Calculated properties

Compound; Space group; System; Theory; Remark; Result
(010) Rh2CuAl8 surface; C2/m; film thickness 6.8 Å; r²SCAN+SOC; -; specific surface energy 1.18 J/m^2
(100) CsLiMgS2 surface; I-4m2; film thickness 4.2 Å; DFT-HSE06; -; ionization energy 5.21 eV
CaCl2; -; film, in (101) orientation,, ≈14-Å-thick layer; DFT-r2SCAN; -; ionization energy 7.59 eV
MgZrTiO5; Cmc2_1; point defect Nb_Ti, sublattice concentration 1/6; DFT-r2SCAN; doubtful: two programs disagree under PBEsol; net spin magnetic moment per cell 0.479 Bohr magnetons
(0001) Pt2Au surface; P-3m1; film thickness 13.9 Å; WC; doubtful: it includes the strain energy of another functional's geometry; specific surface energy 1.63 J/m^2
(10-10) Ta2W surface; P-3m1; film thickness 7.9 Å; DFT-HSE06; -; work function 3.91 eV
In3GaPAs3; P3m1; (11-20) surface, 6.3 Å film; HISS; -; calculated minimum direct energy gap 1.833 eV
(010) ordered In0.2Ga0.8As0.8Sb0.2 surface; Cm; film thickness 4.1 Å; DFT-HSE06; -; CBM depth below vacuum 3.49 eV
AgCuAl2; P3m1; point defect In_Al (next to 3 Ag and 9 Al), sublattice concentration 1/18; DFT (LDA); -; density of electronic states g(E) within roughly 0.4 eV on either side of the Fermi level 0.302 states/eV per atom
RhAlCl6; -; two-dimensional (2D) nanosheet; HSEsol; -; ionization energy 8.15 eV
(001) Y3Co surface; Pnma; film thickness 12.3 Å; DFT-r2SCAN; -; work function 3.34 eV
Rb2ZnPo2; Ibam; point defect V_Po⁰, simulation box of 30 atoms; DFT-HSE06; -; "calculated maximum gap around the Fermi energy 1.556 eV; calculated ε(lowest unoccupied) − ε(highest occupied) 1.556 eV"
(110) In2AlAs3 surface; Cmc2_1; film thickness 8.2 Å; DFT-HSE06; -; ionization energy 5.69 eV
HgZn3SeTe3; P3m1; I substituting for Te (next to 1 Hg and 3 Zn), 1 in 12; DFT-HSE06; -; "calculated maximum gap around the Fermi energy 0.713 eV; calculated ε(lowest unoccupied) − ε(highest occupied) 0.000 eV"
InGaSTe; Pm; neutral S vacancy (next to 1 Ga and 2 In), 32-atom cell; DFT-PBEsol; -; "average outward displacement of the defect's nearest neighbors -0.064 angstrom; largest atomic shift in the host crystal 0.903 angstrom"
TiPtCu4; F-43m; point defect Ta_Ti, sublattice concentration 1/4; rev-vdW-DF2; doubtful: it includes the strain energy of another functional's geometry; ΔE_sub 0.58 eV
(001) TaNi6Cu5 surface; P2/m; film thickness 6.1 Å; HSEsol; doubtful; density of electronic states g(E) within roughly 0.2 eV on either side of the Fermi level 0.384 states/eV per atom
CuHfNS; R-3m; point defect O_S, sublattice concentration 1/8; DFT-HSE06; -; ΔE_sub -0.57 eV
(100) BeHgS2 surface; Pna2_1; film thickness 12.8 Å; DFT-r2SCAN; -; specific surface energy 0.36 J/m^2
Fe3Si4; C2/m; (010) surface, 5.4 Å film; DFT-r2SCAN; doubtful; "density of electronic states g(E) within roughly 0.2 eV on either side of the Fermi level 0.500 states/eV per atom; DOS spin polarization near EF -33.49 %; highest spin moment of any atom 2.615 Bohr magnetons"
(100) LiAuS2 surface; C2/m; film thickness 13.4 Å; DFT-HSE06; -; specific surface energy 0.16 J/m^2
TaIr; I4_1/amd; -; r²SCAN+rVV10; -; density of electronic states g(E) within roughly 0.4 eV on either side of the Fermi level 0.515 states/eV per atom
Mg2MnI4Br2; C2/m; -; rVV10; -; calculated energy band gap 1.30 eV
RuAgF6; P-31c; -; DFT-PBEsol; -; "lattice parameter a 5.264 angstrom; cell parameter along the c axis 10.02 angstrom"
AgCu2Ga2; P4/mbm; point defect Pt_Cu, sublattice concentration 1/12; vdW-DF-cx; doubtful: it includes the strain energy of another functional's geometry; ΔE_sub -1.16 eV
Ba4InO; I41/a; -; DFT-r2SCAN; -; "lattice parameter a 7.603 angstrom; cell parameter along the c axis 18.47 angstrom; mass density 4.232 g/cm^3; ⟨dNN⟩ 2.716 angstrom; smallest interatomic separation 2.537 angstrom"
ScBiSb2Se6; Cm; two-dimensional (2D) nanosheet, 1 monolayer; r²SCAN+D3(BJ); -; conduction-band effective mass 0.22 m₀
Nb4Pt; Fmmm; point defect Nb_Pt⁰, supercell size: 35 atoms, chemical potential limit: Nb-rich; DFT-r2SCAN; -; energy of formation -0.16 eV
(100) Au2Ag2SnBi surface; I4mm; film thickness 6.2 Å; r²SCAN+SOC; doubtful: it includes the strain energy of another functional's geometry; specific surface energy 0.69 J/m^2
PtZnIn; F-43m; (110) surface, 6.5 Å film; DFT-r2SCAN; -; work function 4.29 eV
Cu4TiTe4; I-42m; point defect P_Te, sublattice concentration 1/16; DFT-r2SCAN; -; ΔE_sub 0.60 eV
RbSeS2; P1; -; DFT-r2SCAN; doubtful: it relaxed to a cell whose proportions differ from the given one's by over 8%; elastic-constant Debye temperature TD 127.4 K